Simulation summary

Bi3YS4Se2 (Pm, no. 6) by MGGAC → electron effective mass 0.35 m0
MgSiO3 (R32) by LDA → electron effective mass 0.41 m0
CdSrBaB2O6 (Cm, no. 8) by SCAN+rVV10 → electron effective mass 0.46 m0
ZrHfMg2N4 (P2/m, no. 10) by AM05 (remark: doubtful) → electron effective mass 0.34 m0
BiRuNb (F-43m, no. 216) by PBEsol → electron effective mass 0.29 m0
Zn2CdSeTeS (Cm, no. 8) by PBEsol → electron effective mass 0.09 m0
TlK2Cl3 (Immm, no. 71) by LDA → electron effective mass 0.61 m0
InLiNa2Br4Cl2 (P1, no. 1) by TASK → electron effective mass 1.85 m0
MoWSSe3 (Pmn2_1, no. 31) by r2SCAN (remark: doubtful) → electron effective mass 0.57 m0
GePb2Si2C4Sn (P1, no. 1) by PBEsol (remark: doubtful) → electron effective mass 0.32 m0
TiBaP2S8 (P-3, no. 147) by WC → electron effective mass 1.65 m0
AlCuBr4 (I-4, no. 82) by LDA → electron effective mass 0.29 m0
SnGeSTe (Cm, no. 8) by TASK → electron effective mass 0.12 m0
CaMgSF2 (P4mm) by r2SCAN → electron effective mass 0.45 m0
MgP2 (I4_122, no. 98) by HLE17 → electron effective mass 0.30 m0
LuScS2BrCl (Pmm2) by TASK → electron effective mass 1.26 m0
In2YCsBr3Cl3 (P1, no. 1) by HISS (remark: doubtful) → electron effective mass 0.89 m0
Zn4Se3Te (I-42m, no. 121) by r2SCAN+D4 → electron effective mass 0.12 m0
Y2SSe2 (Immm, no. 71) by r2SCAN → electron effective mass 0.45 m0
GaAl2As3 (C2221) by rMGGAC (remark: doubtful) → electron effective mass 0.36 m0
Zn3CdAl2P2N8 (P1) by SG4 → electron effective mass 0.32 m0
Cd2CaK2Te4 (C2/m, no. 12) by HSE06 → electron effective mass 0.23 m0
W2Te3Se (Cm, no. 8) by optB88-vdW → electron effective mass 0.51 m0
TiCdCu2S4 (I-42m, no. 121) by AM05 → electron effective mass 0.81 m0
Al2CN2O2 (P6_3/mmc, no. 194) by WC → electron effective mass 1.58 m0
KLi2SbS4 (I-42m) by HSE06 → electron effective mass 0.66 m0
Mg2GeSiN4 (I-4, no. 82) by r2SCAN+D3(BJ) → electron effective mass 0.62 m0
VNbHfSrO8 (Cm, no. 8) by r2SCAN → electron effective mass 1.53 m0
Lu3ScS3O4 (Amm2) by r2SCAN → electron effective mass 0.31 m0
K2Cs2OIBr (I4mm, no. 107) by PBEsol → electron effective mass 0.35 m0
In2CsRbSe4 (P-6m2, no. 187) by LDA → electron effective mass 0.12 m0
HfLi2CaSrSe5 (Cm, no. 8) by BEEF-vdW → electron effective mass 0.44 m0